Simulation summary

With r2SCAN+rVV10 with HSE06 band edges, we obtain for the point defect Pb_Mo in 2H-MoTe₂ (P6₃/mmc, no. 194) (remark: spin-orbit coupling matters here, and is left out; a charge may not be stable) a transition level ε(-1/-2) measured from the VBM of 1.08 eV and a transition level ε(-1/-2) measured down from the CBM of 0.11 eV.
With r2SCAN, we obtain for Y_Hf-Cuᵢ in monoclinic HfO₂ (P2₁/c, no. 14) (in its lowest form at each charge) (remark: not checked against measurements) a transition level ε(+2/+1) measured from the VBM of 0.55 eV, a pressure coefficient of ε(+2/+1) − EV of -1 meV/GPa and a ∂(E_CBM − ε(+2/+1))/∂P of 7 meV/GPa.